Computed values

Formula	Case	Functional	Remark	Transition level above valence band of amorphous ZrO2 (+1/0) [eV]	Transition level below conduction band of amorphous ZrO2 (+1/0) [eV]	Transition level above valence band of amorphous Al2O3 (+1/0) [eV]	Transition level below conduction band of amorphous Al2O3 (+1/0) [eV]
vacant O site near the boundary between non-crystalline ZrO2 and non-crystalline Al2O3	0.3 Å into the amorphous Al2O3 from interface 2, at a site bonded to 1 Al + 2 Zr	HSE06	one site in one model; a metastable level; this method missed its lab check	3.48	1.59	3.09	2.35